Simulation summary

Compound & System & Method & Remark & Result \\
\hline
complex of one oxygen vacancy and 2 hydrogen atoms near the interface of orthorhombic-phase HfO$_2$(100) on amorphous SiO$_2$ & at a depth of 0.7 Å in orthorhombic HfO$_2$, measured from interface 1 & r2SCAN & one site in one model; a lower state of another sort isn't counted; the passivant doesn't stay bonded at the defect; its depth differs with its charge; not checked against measurements & binding energy (positive if bound) relative to 2 free H atoms (Fermi level at the VBM of orthorhombic HfO2) 8.76 eV \\
near-interface S vacancy complexed with 2 H atoms at a-HfO$_2$/monolayer WS$_2$ & distance to interface 1 = 1.5 Å, in 1L-WS$_2$ & HSE06+D3(BJ) & one site in one model; its depth differs with its charge; not checked against measurements & −ΔE for the capture of 2 free H atoms, with q = 0 before and after capture 5.70 eV \\
Ga vacancy with added 2 H near the interface of SiO2 on the polar faces of GaN & depth 3.3 Å in the GaN, Ga-polar (0001) face against SiO$_2$, interface 1 & HSE06 & one site in one model; the defect moves or rebonds away from this site; a broken-symmetry spin state; not checked against measurements & energy released on binding 2 free H atoms, E$_F$ = E$_{VBM}$ of GaN 7.51 eV \\
an O vacancy with added 2 H near the interface of amorphous Al2O3 on monolayer WSe2 & 1.7 Å into the amorphous Al2O3 from interface 1 & HSE06+D3(BJ) & one site in one model; includes a wider rearrangement of the stack; not checked against measurements & −ΔE for the capture of 2 free H atoms, with q = +1 before and after capture 5.32 eV \\